Computed values

[r²SCAN+rVV10] sodium neodymium holmium selenide (Na3Nd2HoSe6) (#12): nearest neighbours (Ho–Se) = 2.86 Å, nearest neighbours (Nd–Se) = 2.95 Å, nearest neighbours (Na–Se) = 2.99 Å
[r2SCAN meta-GGA] cesium lithium copper hydride (Cs2LiCuH4) (#70): mean Bader charge (Cs) = 0.76 e, mean Bader charge (Li) = 0.86 e, mean Bader charge (Cu) = 0.09 e, mean Bader charge (H) = -0.62 e
[r2SCAN meta-GGA] calcium ruthenium rhodium boride (Ca2Ru2Rh3B4) (#69): elastic constant (C11) = 302 GPa, elastic constant (C12) = 101 GPa, elastic constant (C13) = 80.4 GPa, elastic constant (C22) = 236 GPa, elastic constant (C23) = 114 GPa, elastic constant (C33) = 354 GPa
[r²SCAN + spin-orbit coupling] C13H18N4O2 (#2): valence spin splitting = 0.00 meV, valence spin splitting coefficient α = 0.00 eV Å, conduction spin splitting = 0.00 meV, conduction spin splitting coefficient α = 0.00 eV Å
[r²SCAN+rVV10] C8H24N7Ta (#12): energy above hull = 200 meV/atom, cohesive energy = 4.14 eV/atom, density = 1.98 g/cm³, formation energy with spin-orbit coupling = -0.146 eV/atom
[r²SCAN+rVV10] francium sodium plutonium iodide (Fr2NaPuI6) (#225): magnetic moment = 0.0 μB per atom
[r²SCAN shifted to the HSE06 gap] K2Pt(CN)4 (#56): refractive index at 589 nm (along a) = 1.79, refractive index at 589 nm (along b) = 1.80, refractive index at 589 nm (along c) = 1.75
[r2SCAN meta-GGA] La-Co-Ga compound LaCo2Ga (#51): mean Bader basin volume (La) = 22.9 Å³, mean Bader basin volume (Co) = 13.9 Å³, mean Bader basin volume (Ga) = 22.6 Å³
[r2SCAN meta-GGA] Mn2Au3 (C2/m): volume = 16 Å³ per atom
[r²SCAN+rVV10] Ca-Sn-Bi compound Ca2SnBi5 (#65): volume = 30 Å³ per atom
[r2SCAN meta-GGA] Hf-Fe-Cu compound Hf4FeCu3 (#47) (remark: metallic, and in good metals electrons carry most of the heat): bulk over shear modulus = 3.00, longitudinal sound speed = 4.05 km/s, transverse sound speed = 1.95 km/s, mean sound speed = 2.19 km/s, Debye temperature = 256 K, minimum lattice thermal conductivity = 0.68 W/(m K)
[r2SCAN meta-GGA] Ca-Mg-Pt-Ga compound CaMgPt2Ga (#119): electrons per atom (filled shells, Pt 5d) = 9.3, band centre from the Fermi level (filled shells, Pt 5d) = -3.38 eV, electrons per atom (filled shells, Ga 4s) = 1.5, band centre from the Fermi level (filled shells, Ga 4s) = -6.72 eV, electrons per atom (filled shells, Ga 4p) = 2.6, band centre from the Fermi level (filled shells, Ga 4p) = -3.50 eV